DFT results

DFT (PBEsol) predicts that fluorite-type ScH₂ (Fm-3m, #225) has a computed Eg of 0.00 eV. HSEsol predicts that a nanosheet of orthorhombic CrOCl (Pmmn, #59) (1 ML) has a computed Eg of 3.31 eV. Measurements on bulk CrOCl (Pmmn) find a band gap of 2.8 eV. DFT (PBEsol) gives monoclinic ordered Mg₀.₇₅Hg₀.₂₅F₂ (P2/m, #10) a computed Eg of 2.75 eV. DFT (PBEsol) predicts that the (100) surface plane of orthorhombic SiC (Pmma, #51) (d_slab = 9.0 Å) has a computed Eg of 0.00 eV. When bulk SiC (4H, P63mc) is measured, the band gap is 3.3 eV (approximate).